Computed values

## h-boron nitride (P6$_3$/mmc, #194), vacancy on the B sublattice, at the measured lattice, charge -2, spin 1/2, about Cs symmetry, nucleus: B with 3 N at 1.40 to 1.49 Å, 1.4 Å from the atom with the most spin, mean of 2 alike
HSE results
quadrupole coupling eQVzz/h of ¹¹B: 3.45 MHz
field-gradient asymmetry η: 0.42
net spin on the atom (in its Voronoi cell): 0.011 electrons
net s spin on the atom (in its PAW sphere): 0.002 electrons
net p spin on the atom (in its PAW sphere): 0.003 electrons